Simulation summary

amorphous Al<sub>2</sub>O<sub>3</sub> with 7.2 OH/nm², reaction SiH3Cl → SiH3* + Cl* (with one of the surface's OH pulled off it and onto the Si in the product's settled form, so that the unit has no bond to the surface), 1.11 nm² periodic slab, gas held at 10 Pa / transition-state theory on rev-vdW-DF2//r²SCAN+rVV10 (remark: this method missed its lab check on sticking probabilities; a lower path may exist; includes a surface proton's move; one patch of a glass that a learned potential made; the slab has a lower form; with estimated vibrations) / log k (base 10, k in s⁻¹) for the surface reaction from the adsorbed state at 250 °C: 0.8
bare Rh(111), bis(ethylcyclopentadienyl)ruthenium adsorbed on a full inhibitor layer of aniline (bound by aniline → C6H6N* + ½ H2; 3.0 per nm²), 0.99 nm² cell / r²SCAN+rVV10 (remark: crowded by its periodic images; r2SCAN+rVV10's magnetism here may be an artefact) / nearest-neighbour distance from the molecule's H to inhibitor N: 2.36 Å / height of the precursor's Ru relative to the undisturbed layer's topmost non-H atom: 0.9 Å / net charge of the adsorbed molecule by Bader charge analysis: -0.01 e